Calculated properties

gaseous H2S2, name: disulfane by ωB97M-V//ωB97X-D3(BJ) -> S-centred 3p character of the orbital holding the additional electron in the structurally relaxed anion 96 %, root-mean-square (RMS) radius of the orbital occupied by the extra electron in the geometry-optimized anion 2.1 angstrom
H interstitial (H_i) near the interface, m-HfO2(001) on a-SiO2, 0.9 Å into the amorphous SiO2 from interface 1, bonded to 1 O at charge +1, bonded to 1 Si at charge -1 by hybrid DFT (HSE06) (remark: one site in one model; a metastable level; the H stays a proton, with its electrons on the stack's own atoms; this method missed its lab check) -> E_t − E_V (0/-1, m-HfO2) 2.77 eV, (0/-1) trap depth below the conduction band of monoclinic HfO2 (E_C − E_T) 2.91 eV, (0/-1) charge transition level above the VBM of amorphous SiO2 3.31 eV, E_c − E(0/-1), amorphous SiO2 4.16 eV
a-InGaZnO4 (cooling rate 270 K/ps), O vacancy holding two H (charge +2) by DFT (r2SCAN) (remark: not checked against measurements; a learned potential made the glass; without the cell's charged background, about 0.2 eV higher per unit of positive charge; with the core hole its sign may differ; some sites include a lasting rearrangement of the glass) -> initial-state O 1s core-electron binding energy shift (ΔCEBE) from the same atoms in the defect-free host, averaged over non-hydroxyl O within 4 Å of the defect, mean of 8 sites sampled 0.15 eV, O 1s core-level shift ΔE_B in the initial-state approximation, averaged over O within 4 Å of the defect excluding hydroxyl groups and referenced to those atoms without the defect (lowest value among 8 sites) 0.05 eV, initial-state ΔE_B(O 1s) (mean for non-hydroxyl O within 4 Å of the defect, referenced to the same atoms in the defect-free cell, highest of 8 sites) 0.30 eV
clean α-Al2O3(0001) surface, reaction Al(CF3COO)* + CF3COOH(g) → Al(CF3COO)2* + H* (on O) at a top Al atom (originally bonded to 3 O), 1.37 nm² cell by rev-vdW-DF2//r2SCAN+rVV10 (remark: not checked against measurements; a state may be metastable) -> ΔE_uptake of the ligand -2.95 eV